Calculated properties

Q: What does DFT-HSE06 give for the (130) surface of BaLaAgS3 in Cmcm (ending in Ag over BaS, from the bulk band edges)?
A: The CBM depth below vacuum is 2.2 eV.

Task: estimate the r²SCAN+rVV10 result for the (1 0 0) facet of Ba<sub>2</sub>P<sub>2</sub>S<sub>6</sub> in No. 14 (S-terminated, with S and Ba beneath, from the bulk band edges).
Answer: CBM depth below vacuum 2.3 eV

Q: What does DFT-r2SCAN give for the (10-10) surface of BaIrSbO6 in P312 (ending in BaO2 over Ir, from the bulk band edges)?
A: The CBM depth below vacuum is 3.2 eV.

Q: What does DFT-HSE06 give for the (1 0 0) facet of Zn<sub>3</sub>BeSe<sub>4</sub> in No. 215 (terminated by half a plane of Zn, with 2 Se beneath, from the bulk band edges)?
A: The CBM depth below vacuum is 2.9 eV.

Q: What does r²SCAN+rVV10 give for the (10-10) facet of Rb<sub>3</sub>Sb<sub>2</sub>Br<sub>9</sub> in No. 164 (RbBr-terminated, with 2 Br beneath, from the bulk band edges)?
A: The CBM depth below vacuum is 3.4 eV.

Q: What does DFT-HSE06 give for the (0 0 1) facet of Zr<sub>2</sub>FePdBi<sub>2</sub> in No. 122 (FePd-terminated, with Zr<sub>2</sub>Bi<sub>2</sub> beneath, from the bulk band edges)?
A: The CBM depth below vacuum is 3.4 eV.

Q: What does DFT-HSE06 give for the (0 1 0) facet of DyAgSe<sub>2</sub> in No. 19 (Se-terminated, with Se and DyAg beneath, from the bulk band edges) (remark: 4f levels left out)?
A: The CBM depth below vacuum is 4.3 eV.

Task: estimate the DFT-HSE06 result for the (0 0 1) facet of BeZnSi<sub>2</sub>P<sub>4</sub> in No. 82 (terminated by half a plane of P, with BeSi beneath, from the bulk band edges).
Answer: CBM depth below vacuum 4.4 eV

Q: What does DFT-r2SCAN give for the (0 1 0) facet of BaIr<sub>2</sub>Si<sub>9</sub> in No. 15 (terminated by half a plane of Si, with Ba beneath, from the bulk band edges)?
A: The CBM depth below vacuum is 4.4 eV.

Task: estimate the r²SCAN+U result for the (010) surface of Na2MnGeO4 in Pc (ending in NaMnO over O, O and Ge, from the bulk band edges).
Answer: CBM depth below vacuum 2.4 eV

Task: estimate the r²SCAN+U result for the (001) surface of CaLa2MoO6 in P21/c (ending in O over 2 La, from the bulk band edges).
Answer: CBM depth below vacuum 1.0 eV

Task: estimate the DFT-HSE06 result for the (1 0 0) facet of brannerite-type ZnV<sub>2</sub>O<sub>6</sub> in No. 12 (terminated by half a plane of Zn, with O beneath, from the bulk band edges).
Answer: CBM depth below vacuum 4.6 eV

Experimentally, Fe2O3 (α, R-3c) has an electron affinity of 4.5 eV.
Q: What does DFT-HSE06 give for the (101) surface of Rh2O3(II)-type Fe2O3 in Pbcn (ending in O over Fe, from the bulk band edges)?
A: The CBM depth below vacuum is 4.1 eV.

Task: estimate the DFT-HSE06 result for the (2 0 -1) facet of ordered SiTe<sub>1.5</sub>S<sub>0.5</sub> in No. 8 (Te-terminated, with S beneath, from the bulk band edges).
Answer: CBM depth below vacuum 4.3 eV

Task: estimate the DFT-HSE06 result for the (01-18) surface of CdGaSbS in R3m (ending in CdS over GaSb, from the bulk band edges).
Answer: CBM depth below vacuum 4.2 eV

Task: estimate the r²SCAN+rVV10 result for the (1 0 -1) facet of Ca<sub>5</sub>SnTe<sub>6</sub> in No. 12 (Ca<sub>5</sub>SnTe<sub>6</sub>-terminated, with Ca<sub>5</sub>SnTe<sub>6</sub> beneath, from the bulk band edges).
Answer: CBM depth below vacuum 2.7 eV